Simulation summary

When hydrolytic cleavage of the germanium–silicon bond of the SiGe model compound Ge(SiH3)(OH)F-SiH3 by H2O in an aqueous medium (3 additional explicit water molecules, pure water, associative mechanism) is calculated with LC-ωPBE-D3(BJ)/SMD//B3LYP-D4 (remark: this method missed its lab check; in ωB97M-V/SMD it lies below a neighboring minimum, so is no barrier from that side), the Gibbs energy of the first transition state relative to the separated reactants (Ge-O forms and 2 H transfers, 25 °C) is 57.5 kJ/mol and the Gibbs energy of the third transition state relative to the separated reactants (2 H transfers, 25 °C) is 156.0 kJ/mol.

When substitutional Pb at the Σ9 (221)[1-10] symmetric tilt grain boundary of fcc Al (1 Pb atom per 0.48 nm² of GB, loaded normal to the GB at 0 K, lateral dimensions fixed, 80-site bicrystal, minimum width 5.6 Å, GB spacing 14 Å, strain relative to the clean bicrystal length, tension positive) is calculated with DFT (PBEsol) (remark: a rearranged structure's, as it has already given way in part), the normal stress (at 15% strain) is 7.3 GPa, the normal stress (at 18% strain) is 8.5 GPa and the normal stress (at 19.5% strain) is 9.0 GPa.

We ran ωB97M-V/SMD//B3LYP-D4 on the aqueous cleavage of the Si-O bond of Si(OSiH3)(OH)2-OSiH3 (a cluster model of SiO2) by H3PO4 (3 further explicit waters, etchant at 1 mol/L, associative path) (remark: this method missed its lab check) and found that its Gibbs energy of the first transition state relative to the separated reactants (Si-O forms and H transfer, 25 °C) is 53.5 kJ/mol.

When interstitial vanadium diffusion in C2 Si1 Ti3 (P63/mmc) is calculated with optB86b-vdW on r²SCAN geometries, the magnetic moment of V (at the transition state) is 0 μB.